First-principles data

Pd$_{8}$Te (1 1 0) surface in I4/mmm, thickness t = 11.7 Å / HSE06 (remark: doubtful: it includes the strain energy of another functional's geometry) / surface energy σ: 1.47 J/m2